Crystal & Method & Interface energy E_int [J/m^2] \\
\hline
Ni3Si/Si(001) interface, with segregated Sb & r2SCAN & 0.90 \\
ErAu/AlGaN2(000-1) interface & r2SCAN & 0.53 \\
CoSi/Si(001) interface, with segregated B & r2SCAN & 1.61 \\
Ni2Ga3/Ge(001) interface & r2SCAN & 0.95 \\
Mo2B/ZnSe(001) interface & r2SCAN & 1.09 \\
Y3Si5/Si(111) interface, with segregated Se & r2SCAN & 0.18 \\
V3Ge/CdS(0001) interface & r2SCAN & 0.27 \\
TaNi3/AlN(0001) interface & r2SCAN & 2.48 \\
IrO2/AlGaN2(0001) interface & r2SCAN & -2.37 \\
Cu/BAs(001) interface & r2SCAN & 1.10 \\
Ga/AlSb(110) interface & r2SCAN & 0.60 \\
W/BeTe(001) interface & r2SCAN & 2.37 \\